DFT results

compound & symmetry & theory & result \\
\hline
Au7In2Bi & Cmmm & r2SCAN meta-GGA & bare Drude plasma energy 5.13 eV; minimum unscreened ħω_p over polarizations 4.79 eV; lowest-energy plasmon 8.64 eV; −ε$_1$/ε$_2$ at 633 nm 0.78; absorptance averaged over the solar spectrum in the opaque limit 27 %; VLT (10 nm film) 24 % \\
ScZrRuAl & P4mm & r2SCAN meta-GGA & bare Drude plasma energy 1.80 eV; minimum unscreened ħω_p over polarizations 1.73 eV; lowest-energy plasmon 13.80 eV; absorptance averaged over the solar spectrum in the opaque limit 43 %; VLT (10 nm film) 14 %; bandwidth of hyperbolic dispersion 0.00 eV \\
La$_3$Mg$_3$Pt$_2$In & P$\bar{6}$2m & r2SCAN meta-GGA & bare Drude plasma energy 3.13 eV; minimum unscreened ħω_p over polarizations 2.21 eV; lowest-energy plasmon 12.08 eV; −ε$_1$/ε$_2$ at 633 nm 0.46; absorptance averaged over the solar spectrum in the opaque limit 39 %; VLT (10 nm film) 28 % \\
Sc6Ir5In & Immm & r2SCAN meta-GGA & bare Drude plasma energy 2.36 eV; minimum unscreened ħω_p over polarizations 2.20 eV; lowest-energy plasmon 13.00 eV; −ε$_1$/ε$_2$ at 633 nm 0.58; absorptance averaged over the solar spectrum in the opaque limit 39 %; VLT (10 nm film) 45 % \\
Mg$_6$In$_{12}$Sn & R$\bar{3}$m & r2SCAN meta-GGA & bare Drude plasma energy 5.15 eV; minimum unscreened ħω_p over polarizations 4.91 eV; lowest-energy plasmon 11.28 eV; −ε$_1$/ε$_2$ at 633 nm 1.5; absorptance averaged over the solar spectrum in the opaque limit 16 %; VLT (10 nm film) 14 % \\
Ru$_2$GaAs & P4/mmm & r2SCAN meta-GGA & bare Drude plasma energy 6.30 eV; minimum unscreened ħω_p over polarizations 5.36 eV; lowest-energy plasmon 22.29 eV; absorptance averaged over the solar spectrum in the opaque limit 44 %; VLT (10 nm film) 20 %; bandwidth of hyperbolic dispersion 0.00 eV \\
Cu$_2$FeO$_4$ & I4$_1$/amd & r2SCAN+U & bare Drude plasma energy 1.98 eV; minimum unscreened ħω_p over polarizations 0.39 eV; lowest-energy plasmon 6.91 eV; absorptance averaged over the solar spectrum in the opaque limit 77 %; VLT (10 nm film) 66 %; bandwidth of hyperbolic dispersion 0.46 eV \\
CrNi$_5$Sb & P4/mmm & r2SCAN meta-GGA & bare Drude plasma energy 3.22 eV; minimum unscreened ħω_p over polarizations 2.94 eV; lowest-energy plasmon 13.52 eV; −ε$_1$/ε$_2$ at 633 nm 0.45; absorptance averaged over the solar spectrum in the opaque limit 33 %; VLT (10 nm film) 18 % \\